Q: What does B3LYP-D4/C-PCM give for the Si–Cl bond-breaking reaction in the aqueous acid hydrolysis of SiCl(OH)2-Cl by H3O⁺ (3 additional explicit H₂O, etchant at 1 mol L⁻¹, associative reaction path) (remark: this method missed its lab check; probably too high, as the hydronium must stay beside the bond)?
A: The Gibbs energy rise at 25 °C (between the two points that set ωB97M-V's barrier) is 73.0 kJ/mol.

Task: estimate the a mean-field microkinetic model on r2SCAN+rVV10//rev-vdW-DF2 (worse than guessing on published processes) result for thermal IrSi ALD on IrSi(011) (Si termination, b < a < c) with IrF6 precursor followed by SiH2Cl2 co-reactant (doses: 10 Pa for 2 s then 100 Pa for 10 s, with 5 s purges) (remark: this model missed its lab check; some by-products' volatility is assumed; saturation is unsure, as dense layers rebuild the surface; no growth of IrSi; that may be false, as this functional puts deposition too far uphill).
Answer: net Ir growth per cycle (400 °C) 0.00 atoms/nm² and net Si growth per cycle (400 °C) 0.00 atoms/nm²

Task: estimate the rev-vdW-DF2 result for a single Mo adatom on bare θ-TaN(0001), ending in Ta (remark: the same calculation in r2SCAN+rVV10 missed its lab check on barriers).
Answer: hopping diffusion barrier in the easiest direction 0.281 eV

Q: What does scalar-relativistic r2SCAN give for the Be + W system (two neutral atoms in free space) (lab energies for W on stationary Be, classical scattering off the repulsive wall of the lowest electronic state found) (remark: not checked against measurements)?
A: The nuclear stopping cross section (at 2140 eV) is 448 eV Å², the nuclear stopping cross section (at 6420 eV) is 758 eV Å², the nuclear stopping cross section (at 21399 eV) is 1180 eV Å² and the nuclear stopping cross section (at 64197 eV) is 1570 eV Å².

Q: What does LAK give for ZrRhGe in #62 (r²SCAN geometry, b < a < c setting)?
A: The ballistic conductance per area (across the (001) plane) is 0.461 ×10¹⁵ S/m², the ballistic conductance per area (across the (100) plane) is 0.356 ×10¹⁵ S/m², the ballistic conductance per area (across the (010) plane) is 0.460 ×10¹⁵ S/m², the ballistic conductance per area (across the (110) plane) is 0.439 ×10¹⁵ S/m², the ballistic conductance per area (across the (101) plane) is 0.415 ×10¹⁵ S/m² and the ballistic conductance per area (across the (011) plane) is 0.480 ×10¹⁵ S/m².

Task: estimate the RPBE//rev-vdW-DF2 result for Ir(cyclo[CCHCHCHCH])(cod)* → Ir(cod)* + cyclo[CCHCHCHCH]* on Ir(211) (cod: 1,5-cyclooctadiene) (remark: no saddle, and the path may rise further).
Answer: energy of the proposed path's top above the adsorbed reactant 0.50 eV

Q: What does r2SCAN-D4//ωB97X-D3(BJ) give for the gas-phase reaction Si(CH3)3(OCH3) + HOSiH2OSiH2OH → Si(CH3)3(OSiH2OSiH2OH) + CH3OH (second reactant: a molecular model of a pair of neighbouring silanols; surface modeled: silica) (remark: not checked against measurements)?
A: The reaction enthalpy at 298 K is -21.2 kJ/mol.

Q: What does ωB97M-V//ωB97X-D3(BJ) give for the gas-phase ion-pair formation e⁻ + InMe2(SMe) → InMe2⁺ + SMe⁻ + e⁻ (remark: not checked against measurements)?
A: The thermochemical threshold energy at 0 K is 7.16 eV.

Task: estimate the PBE0-D3(BJ)/SMD//B3LYP-D4 with 12 explicit outer waters result for the aqueous equilibrium [Mn(H2O)6]²⁺ + C5H7O2⁻ ⇌ [Mn(C5H7O2)(H2O)4]⁺ + 2 H2O (ligand, in any protonation state: acetylacetonate) (remark: the same calculation in ωB97M-V/SMD missed its lab check; the method's mean absolute error on like measurements is 2.2 log units).
Answer: log10 of the binding constant at 25 °C 8.0

Q: What does r2SCAN-D4//PBE0-D3(BJ) give for the gas-phase reaction IrCp(CO)(OH2) → IrCp(CO) + H2O (remark: not checked against measurements; a ground state's spin is unsure)?
A: The bond dissociation enthalpy at 298 K is 71.6 kJ/mol.

Task: estimate the HSE06-D3(BJ)//r2SCAN+rVV10 result for the reaction Ru(tmm)(CO)3 → Ru(tmm)(CO)2* + CO (Ru(tmm)(CO)3 = tricarbonyl(trimethylenemethane)ruthenium) at a full inhibitor layer of (tert-butyl)(dimethylamino)dimethylsilane (bound by SiMe2(tBu)(NMe2) + H* → SiC6H15* + C2H7N; 2.1 per nm²) on amorphous SiO2 with 4.1 OH per nm² (1.45 nm² cell) (remark: not checked against measurements; one patch of a glass that a learned potential made; the slab has a lower form).
Answer: reaction energy (from the separated reactants to the adsorbed products) 1.59 eV and reaction energy (from the separated reactants to the separated products) 1.41 eV

Q: What does r2SCAN+rVV10//rev-vdW-DF2 give for the reaction Co(CO)3(NO)* → Co(CO)3* + NO* on Co/Si-terminated CoSi(100) precovered with 6.8 Cl per nm² (cell cross-section 1.17 nm^2) (remark: the same calculation in rev-vdW-DF2 missed its lab check on clean surfaces' barriers; the surface itself rearranges; the layer rearranges into a higher form than its reference, and a lower one may exist; the slab's lower magnetic state isn't used)?
A: The energy of the transition state relative to the gas-phase reactant is -0.63 eV.